Sr2CuRhO6 (I4/m) / DFT (r2SCAN) / μ_Cu: 0.78 μ_B / μ_Rh: 1.16 μ_B
CaRh6GeAs3 (P-6m2) / DFT (r2SCAN) / C_abs/V of a small sphere in water (400–700 nm): 13 μm²/μm³ / C_abs/V of a small sphere in water (700–1350 nm): 4.7 μm²/μm³
TlCaMnCl5 (C2/c) / r2SCAN+U+rVV10 / mean local plus induced spin moment per Mn atom: 5 μ_B
Zr2Ni3Si (P6_3/mmc) / DFT (r2SCAN) / dNN(Ni–Si): 2.42 Å / dNN(Zr–Ni): 2.76 Å
MgNi12Ga3 (P4/mmm) / DFT (r2SCAN) / average atomic basin volume of magnesium from Bader analysis: 4.7 Å³ / average atomic basin volume of nickel from Bader analysis: 11.9 Å³ / average atomic basin volume of gallium from Bader analysis: 10.9 Å³
HfZrPd2 (Amm2) / DFT (r2SCAN) / Hf 5d orbital occupancy per atom: 2.9 / hafnium 5d band centre (filled states only, Fermi level at zero): -2.49 eV / Zr 4d orbital occupancy per atom: 2.9 / zirconium 4d band centre (filled states only, Fermi level at zero): -2.41 eV / Pd 4d orbital occupancy per atom: 9.1 / palladium 4d band centre (filled states only, Fermi level at zero): -4.13 eV
LiVMoF6 (P-31c) / r2SCAN+U / mean local plus induced spin moment per V atom: 3 μ_B / mean local plus induced spin moment per Mo atom: 3 μ_B
CuAuZnAl (F-43m) / DFT (r2SCAN) / C_abs/V of a small sphere in water (400–700 nm): 12 μm²/μm³ / C_abs/V of a small sphere in water (700–1350 nm): 5.2 μm²/μm³
BaPdAg2In4 (R-3m) / DFT (r2SCAN) / dNN(Ag–In): 2.82 Å / dNN(Pd–In): 2.88 Å / dNN(Ba–In): 3.56 Å
LaCrRuO6 (P-1) / r2SCAN+U / magnitude of e²qQ/h at the Ru site: 70.8 MHz / highest zero-field quadrupole resonance frequency of the Ru nuclei: 20.9 MHz
VMnRuIr (F-43m) / DFT (r2SCAN) / largest local spin moment inside an integration sphere: 3.78 μ_B
C14H16N2O2S4 (P21/c) / r2SCAN+rVV10 / energy above the convex hull: 204 meV atom⁻¹ / cohesive energy per atom: 4.66 eV per atom / crystallographic density Dx: 1.60 g cm⁻³
Ba(O2)3 (C2/c) / DFT (r2SCAN) / spacing between the uppermost valence band and the next one of like spin: 0.18 eV
Nb4BC2 (Cmcm) / DFT (r2SCAN) / ε2 at 3 eV excluding the intraband (Drude) term: 15 / ε2 at 5 eV excluding the intraband (Drude) term: 13
Y4SeS5 (Immm) / r2SCAN+rVV10 / Y 4d orbital occupancy per atom: 1.7 / Se 4p orbital occupancy per atom: 4.7 / selenium 4p band centre (filled states only, valence band top at zero): -2.59 eV / S 3p orbital occupancy per atom: 4.8 / sulfur 3p band centre (filled states only, valence band top at zero): -1.83 eV
Cs2Au2GeS4 (Fddd) / r2SCAN+rVV10 / mean atomic volume: 28.6 Å3/atom
Y(SeO4)Cl (C2/m) / DFT (r2SCAN) / Y 4d orbital occupancy per atom: 1.1 / yttrium 4d band centre (filled states only, valence band top at zero): -3.66 eV / Se 4p orbital occupancy per atom: 1.4 / selenium 4p band centre (filled states only, valence band top at zero): -6.70 eV / Cl 3p orbital occupancy per atom: 5.5 / chlorine 3p band centre (filled states only, valence band top at zero): -1.15 eV
K4GeO3(NH2)2 (P2_1/c) / DFT (r2SCAN) / electron DOS mass mde: 0.48 m_e / NC (300 K): 8.3e+18 per cm³ / CB1–CB2 separation: 1.06 eV / effective mass of holes: 17 m_e / hole density-of-states effective mass: 18 m_e / effective density of states in the valence band at 300 K: 2e+21 per cm³
GeO (Pbcm) / r2SCAN+rVV10 / crystallographic density Dx: 4.96 g cm⁻³
RhSi4As4 (P1) / DFT (r2SCAN) / dNN(Rh–Si): 2.32 Å / dNN(Si–As): 2.34 Å
kosmochlor (NaCrSi2O6) / r2SCAN+U / net magnetization: 0.33 T
fcc NiH / DFT (r2SCAN) / average atomic basin volume of nickel from Bader analysis: 9.5 Å³ / average atomic basin volume of hydrogen from Bader analysis: 3.0 Å³
GeSi3O8 (P3_221) / DFT (r2SCAN) / average atomic basin volume of germanium from Bader analysis: 7.5 Å³ / average atomic basin volume of silicon from Bader analysis: 2.7 Å³ / average atomic basin volume of oxygen from Bader analysis: 17.3 Å³
CaPdGa (Pbcm) / DFT (r2SCAN) / reflectance at 450 nm: 58 % / reflectance at 550 nm: 60 % / reflectance at 633 nm: 64 % / reflectance at 650 nm: 64 %
Hf2ZrRh4Si4 (Immm) / DFT (r2SCAN) / color coordinate L*: 76 / a*: 0.00 / color parameter b*: 0.00 / CIE 1976 a,b chroma: 0.00
SrNi2AsP (I4mm) / DFT (r2SCAN) / average atomic basin volume of strontium from Bader analysis: 18.2 Å³ / average atomic basin volume of nickel from Bader analysis: 12.8 Å³ / average atomic basin volume of arsenic from Bader analysis: 23.0 Å³ / average atomic basin volume of phosphorus from Bader analysis: 20.8 Å³
MgMnSiO5 (P-1) / r2SCAN+U / energy above the convex hull: 62 meV atom⁻¹ / crystallographic density Dx: 3.94 g cm⁻³
Bi2CoRhO6 (P2_1/c) / r2SCAN+U / net magnetization: 0.19 T / DOS spin polarization at EF: 70 %
Sr5Zn3 (I4/mcm) / DFT (r2SCAN) / shear modulus G: 11.4 GPa / elastic modulus: 29.0 GPa / Poisson's ratio: 0.28 / crystallographic density Dx: 3.66 g cm⁻³ / B: 21.8 GPa / universal anisotropy factor AU: 0.19
CaGa4O7 (Pmn21) / r2SCAN shifted to the HSE06 gap / refractive index n along [100] at λ = 589 nm: 1.76 / index of refraction for b-polarized light (589 nm): 1.74 / refractive index along the c axis at 589 nm: 1.74
Co2SnP (Pmmn) / DFT (r2SCAN) / reflectance at 450 nm: 41 % / reflectance at 550 nm: 45 % / reflectance at 633 nm: 51 % / reflectance at 650 nm: 52 %
Ca2NiPd3Ge4 (P-4m2) / DFT (r2SCAN) / mean atomic volume: 18.2 Å3/atom